Computed values

Within r²SCAN, CuCo [No. 166] is found to have a Bader volume averaged over Co sites of 11.0 Å^3 and a Bader volume averaged over Cu sites of 11.3 Å^3.
Within r²SCAN+U, VCoMg14O16 [No. 123] is found to have a Bader volume averaged over Mg sites of 4.5 Å^3, a Bader volume averaged over Co sites of 8.8 Å^3, a Bader volume averaged over V sites of 9.3 Å^3 and a Bader volume averaged over O sites of 13.7 Å^3.
CuPtPdLa2 [No. 11] was studied in r²SCAN, where its Bader volume averaged over La sites equals 22.5 Å^3, its Bader volume averaged over Pd sites equals 23.2 Å^3, its Bader volume averaged over Pt sites equals 30.0 Å^3 and its Bader volume averaged over Cu sites equals 16.4 Å^3.
Pt4Cu3Al [I4/mmm] was studied in r²SCAN, where its Bader volume averaged over Pt sites equals 18.4 Å^3, its Bader volume averaged over Cu sites equals 10.1 Å^3 and its Bader volume averaged over Al sites equals 4.7 Å^3.
Within r²SCAN, TiInMnS3 [No. 63] is found to have a Bader volume averaged over Mn sites of 11.9 Å^3, a Bader volume averaged over In sites of 23.4 Å^3, a Bader volume averaged over Ti sites of 9.6 Å^3 and a Bader volume averaged over S sites of 23.9 Å^3.
Co2CuRb4O7 [No. 2] was studied in r²SCAN+U, where its Bader volume averaged over Rb sites equals 26.4 Å^3, its Bader volume averaged over Cu sites equals 14.6 Å^3, its Bader volume averaged over Co sites equals 9.2 Å^3 and its Bader volume averaged over O sites equals 17.7 Å^3.
Within r²SCAN, In3Pd4La [No. 166] is found to have a Bader volume averaged over La sites of 22.7 Å^3, a Bader volume averaged over Pd sites of 21.2 Å^3 and a Bader volume averaged over In sites of 17.9 Å^3.
Tl3Pr2AcS6 [C2/m] was studied in r²SCAN+rVV10, where its Bader volume averaged over Tl sites equals 31.3 Å^3, its Bader volume averaged over Pr sites equals 20.1 Å^3, its Bader volume averaged over Ac sites equals 24.6 Å^3 and its Bader volume averaged over S sites equals 31.6 Å^3.
Y2Nb3Ge4 [Pnma] was studied in r²SCAN, where its Bader volume averaged over Y sites equals 15.2 Å^3, its Bader volume averaged over Nb sites equals 16.8 Å^3 and its Bader volume averaged over Ge sites equals 22.3 Å^3.
Ga2Sr3P4 [No. 58] was studied in r²SCAN+rVV10, where its Bader volume averaged over Sr sites equals 19.4 Å^3, its Bader volume averaged over Ga sites equals 15.9 Å^3 and its Bader volume averaged over P sites equals 33.2 Å^3.
TaZr2Ca3N6 [No. 12] was studied in r²SCAN, where its Bader volume averaged over Ca sites equals 11.5 Å^3, its Bader volume averaged over Zr sites equals 11.0 Å^3, its Bader volume averaged over Ta sites equals 10.5 Å^3 and its Bader volume averaged over N sites equals 14.4 Å^3.
V2AlF9 [No. 164] was studied in r²SCAN+U, where its Bader volume averaged over Al sites equals 3.0 Å^3, its Bader volume averaged over V sites equals 7.7 Å^3 and its Bader volume averaged over F sites equals 14.8 Å^3.
In3PtNb12 [No. 47] was studied in r²SCAN, where its Bader volume averaged over Nb sites equals 17.3 Å^3, its Bader volume averaged over Pt sites equals 23.4 Å^3 and its Bader volume averaged over In sites equals 20.6 Å^3.
C7H3NF2 [No. 2] was studied in r²SCAN+rVV10, where its Bader volume averaged over C sites equals 9.8 Å^3, its Bader volume averaged over H sites equals 5.9 Å^3, its Bader volume averaged over N sites equals 22.2 Å^3 and its Bader volume averaged over F sites equals 15.4 Å^3.
VNi3Cs2F12 [No. 166] was studied in r²SCAN+U, where its Bader volume averaged over Cs sites equals 37.4 Å^3, its Bader volume averaged over Ni sites equals 8.7 Å^3, its Bader volume averaged over V sites equals 6.4 Å^3 and its Bader volume averaged over F sites equals 14.1 Å^3.
Within r²SCAN, Rh2Ni5V2 [No. 2] is found to have a Bader volume averaged over V sites of 9.3 Å^3, a Bader volume averaged over Ni sites of 11.3 Å^3 and a Bader volume averaged over Rh sites of 15.3 Å^3.
Within r²SCAN, KNdS2O8 [No. 14] is found to have a Bader volume averaged over K sites of 19.3 Å^3, a Bader volume averaged over Nd sites of 15.8 Å^3, a Bader volume averaged over S sites of 3.5 Å^3 and a Bader volume averaged over O sites of 15.3 Å^3.
Hf3CTe [Cmcm] was studied in r²SCAN, where its Bader volume averaged over Hf sites equals 15.6 Å^3, its Bader volume averaged over C sites equals 14.6 Å^3 and its Bader volume averaged over Te sites equals 29.1 Å^3.
Within r²SCAN, Ag2YCa [No. 123] is found to have a Bader volume averaged over Ca sites of 14.5 Å^3, a Bader volume averaged over Y sites of 17.8 Å^3 and a Bader volume averaged over Ag sites of 32.1 Å^3.
Li2CsBS3 [No. 62] was studied in r²SCAN, where its Bader volume averaged over Cs sites equals 39.0 Å^3, its Bader volume averaged over Li sites equals 3.7 Å^3, its Bader volume averaged over B sites equals 4.5 Å^3 and its Bader volume averaged over S sites equals 37.1 Å^3.
Within r²SCAN+U, SrV2O4 [Pmmn] is found to have a Bader volume averaged over Sr sites of 18.1 Å^3, a Bader volume averaged over V sites of 7.9 Å^3 and a Bader volume averaged over O sites of 14.1 Å^3.
Zr3TiSb2P2 [P3m1] was studied in r²SCAN, where its Bader volume averaged over Zr sites equals 14.6 Å^3, its Bader volume averaged over Ti sites equals 10.8 Å^3, its Bader volume averaged over Sb sites equals 30.9 Å^3 and its Bader volume averaged over P sites equals 23.7 Å^3.
Al2Zn5Au5 [No. 166] was studied in r²SCAN, where its Bader volume averaged over Au sites equals 23.6 Å^3, its Bader volume averaged over Zn sites equals 13.0 Å^3 and its Bader volume averaged over Al sites equals 7.2 Å^3.
Within r²SCAN, Ba5B4O10F2 [No. 15] is found to have a Bader volume averaged over Ba sites of 23.9 Å^3, a Bader volume averaged over B sites of 1.6 Å^3, a Bader volume averaged over O sites of 16.0 Å^3 and a Bader volume averaged over F sites of 14.9 Å^3.